Simulation summary

When vanadium (V, which isn't a vacancy) on Zn's site in MgZn3Se4 in P-43m (an ordered alloy) is calculated with r2SCAN with HSE06 band edges (remark: less sure for a partly filled d or f shell; the host's gap may be too narrow; this method missed its lab check), the transition level above valence band (+1/0) is 1.61 eV and the transition level below conduction band (+1/0) is 1.03 eV. We ran HSE on a platinum interstitial (Pt$_{\mathrm{i}}$) in zinc-blende aluminium antimonide (remark: a lower state may be missing; spin-orbit coupling matters here, and is left out; less sure for a partly filled d or f shell; a charge may not be stable; this method missed its lab check) and found that its transition level above valence band (0/-2) is 1.48 eV and its transition level below conduction band (0/-2) is 0.27 eV. We ran HISS on a vacancy of Ti in tetragonal SrTiO3 in I4/mcm (net spin 0 μB at charge -2 and 1 μB at charge -3, in a metastable form at charge -2) (remark: one charge is never the lowest (negative U); depends on the cell's size; may include a distortion of the host itself; this method missed its lab check) and found that its transition level above valence band (-2/-3) is 1.99 eV and its transition level below conduction band (-2/-3) is 2.07 eV. We ran HSE on the calcium-vacancy pair (Ca$_{\mathrm{Ga}}$–Vac$_{\mathrm{Ga}}$) in β-gallium sesquioxide in No. 12 (at Ga sites with 4 O neighbors (average 1.84 Å) and 4 O neighbors (average 1.84 Å), spin moment 4 μB in the +2 charge state and 3 μB in the +1 charge state, with the +1 charge state in a metastable structure) (remark: it has rearranged away from the named sites; one charge is never the lowest (negative U); the same atoms are lower as another defect; the spin is unsure) and found that its transition level above valence band (+2/+1) is 0.75 eV and its transition level below conduction band (+2/+1) is 3.46 eV. When a cobalt interstitial (Co$_{\mathrm{i}}$) in monoclinic diarsenic triselenide in No. 14 is calculated with DD-RSH-CAM (remark: a lower state may be missing; less sure for a partly filled d or f shell; this method missed its lab check), the transition level above valence band (0/-1) is 1.82 eV and the transition level below conduction band (0/-1) is 0.34 eV. When the silicon-zinc pair (Si$_{\mathrm{Al}}$–Zn$_{\mathrm{Al}}$) in wurtzite aluminium nitride (lowest-energy structure taken separately for each charge) is calculated with DD-r2SCAN (remark: not checked against measurements), the transition level above valence band (+1/0) is 0.92 eV, the pressure coefficient of the transition level's height above the valence band (+1/0) is -3 meV/GPa and the pressure coefficient of the transition level's depth below the conduction band (+1/0) is 47 meV/GPa. We ran DD-RSH-CAM on interstitial Pt in wurtzite BeO in P63mc (remark: a lower state may be missing; spin-orbit coupling matters here, and is left out; less sure for a partly filled d or f shell; the host's gap may be too wide; this method missed its lab check) and found that its transition level above valence band (+1/0) is 4.98 eV, its transition level below conduction band (+1/0) is 6.68 eV, its transition level above valence band (0/-2) is 8.27 eV, its transition level below conduction band (0/-2) is 3.40 eV, its transition level above valence band (-2/-4) is 10.07 eV and its transition level below conduction band (-2/-4) is 1.59 eV. When a single Ni adatom on 4% biaxially tensile-strained freestanding monolayer 2H-WS$_2$ is calculated with r2SCAN+rVV10+SOC (remark: such values missed their lab check), the transition level above valence band (+1/0) is -0.23 eV, the transition level below conduction band (+1/0) is 1.22 eV and the transition level relative to the vacuum level (+1/0) is -5.91 eV.